According to r2SCAN, a neutral phosphorus vacancy (site 6 of 6) in TaWMoP3 (space group Pmm2) (pure-element reservoirs, 48-atom supercell) has a formation enthalpy of 3.69 eV.
At the HSE06 level, neutral antisite nickel on the palladium sublattice in ScPdNi4 (space group F-43m) (pure-element reservoirs, 24-atom supercell) (remark: doubtful: it includes the strain energy of another functional's geometry) shows a formation enthalpy of 1.08 eV.
According to r2SCAN, neutral boron at an interstitial site in TiNi2CuAl2 (space group Amm2) (pure-element reservoirs, 24-atom supercell) has a formation enthalpy of 1.55 eV.
According to PBEsol, neutral antisite lanthanum on the yttrium sublattice in La3Y2Sn3 (space group P6_3/mcm) (pure-element reservoirs, 32-atom supercell) has a formation enthalpy of 0.23 eV.
According to MACE-MPA-0 (machine-learned potential), a neutral nitrogen vacancy (site 1 of 4) in Ta3Cr5N4 (space group P4mm) (pure-element reservoirs, 48-atom supercell) has a formation enthalpy of 2.14 eV.
At the r2SCAN level, neutral antisite silicon on the carbon sublattice (site 1 of 2) in Si8C7Ge (space group F-43m) (pure-element reservoirs, 64-atom supercell) shows a formation enthalpy of 2.48 eV.
At the PBEsol level, a neutral calcium vacancy in K3CaHP2O8 (space group C2/m) (pure-element reservoirs, 60-atom supercell) shows a formation enthalpy of 10.02 eV.
At the SevenNet-0 (machine-learned potential) level, a neutral sulfur vacancy (next to 2 In and 1 Sc) in a sheet of ScInS3 (pure-element reservoirs, 20-atom supercell) shows a formation enthalpy of 1.86 eV.